Computed values

Calculations on hexagonal Tm5Pb3Ge (P63/mcm, no. 193) with GGA-PBEsol (remark: 4f moments left out) yield a net spin moment of 0.00 μ_B/atom. With r2SCAN+U, we obtain for rhombohedral LiFe2Rh3O8 (R-3m, no. 166) a net spin moment of 0.00 μ_B/atom.